First-principles data

r2SCAN+rVV10 gives initially bare a-Al2O3 with 9.9 HCl adsorbed per nm² (1.11 nm² cell) (remark: a rebuilt layer, which a real surface needn't reach; from a provisional projection; one patch of a glass that a learned potential made) a mean H-O ICOHP for added H bonded to 1 O of -8.85 eV and a mean H-O bond order (ICOBI) for added H bonded to 1 O of 0.72.
r2SCAN+rVV10 gives initially bare a-HfO2 with 15.1 HCl adsorbed per nm² (1.20 nm² cell) (remark: a rebuilt layer, which a real surface needn't reach; from a provisional projection; one patch of a glass that a learned potential made) a mean H-O ICOHP for added H bonded to 1 O of -8.89 eV and a mean H-O bond order (ICOBI) for added H bonded to 1 O of 0.71.
r2SCAN+rVV10 predicts that the previously adsorbate-free (111) face of bixbyite-structure In2O3 carrying 6.8 hydrogen adatoms per square nanometer (1.78 nm² cell) (remark: a rebuilt layer, which a real surface needn't reach; electrons probably enter the slab's conduction band, so it's sensitive to the cell and method; from a provisional projection) has a mean H-O ICOHP for added H bonded to 1 O of -9.28 eV and a mean H-O bond order (ICOBI) for added H bonded to 1 O of 0.81.
r2SCAN+rVV10 gives a rearranged form of bare β-Ga2O3(010), after adsorbing 7.3 HBr per nm² (1.37 nm² cell) (remark: a rebuilt layer, which a real surface needn't reach; from a provisional projection) a mean H-O ICOHP for added H bonded to 1 O of -8.95 eV and a mean H-O bond order (ICOBI) for added H bonded to 1 O of 0.74.
r2SCAN+rVV10 predicts that initially bare amorphous-phase InGaZnO4 after a surface uptake of 5.2 × 10¹⁴ H atoms/cm² (1.16 nm² cell) (remark: a rebuilt layer, which a real surface needn't reach; from a provisional projection; one patch of a glass that a learned potential made) has a mean H-O ICOHP for added H bonded to 1 O of -9.36 eV and a mean H-O bond order (ICOBI) for added H bonded to 1 O of 0.78.
r2SCAN+rVV10 predicts that an originally pristine α-quartz SiO2(0001) siloxane surface that has adsorbed 1.4 HF per square nanometer (1.44 nm² cell) (remark: a rebuilt layer, which a real surface needn't reach; from a provisional projection) has a mean H-O ICOHP for added H bonded to 1 O of -9.62 eV and a mean H-O bond order (ICOBI) for added H bonded to 1 O of 0.72.
r2SCAN+rVV10 predicts that HCl-covered MgO(100) (8.5 HCl/nm², initially bare) (1.41 nm² cell) (remark: a rebuilt layer, which a real surface needn't reach; from a provisional projection) has a mean H-O ICOHP for added H bonded to 1 O of -9.52 eV and a mean H-O bond order (ICOBI) for added H bonded to 1 O of 0.78.
r2SCAN+rVV10 gives a rearranged surface-fluorinated wz-ZnO(10-10) slab bearing F, with HF adsorbed at an areal density of 4.5 nm⁻² (1.34 nm² cell) (remark: a rebuilt layer, which a real surface needn't reach; from a provisional projection) a mean H-O ICOHP for added H bonded to 1 O of -9.45 eV and a mean H-O bond order (ICOBI) for added H bonded to 1 O of 0.76.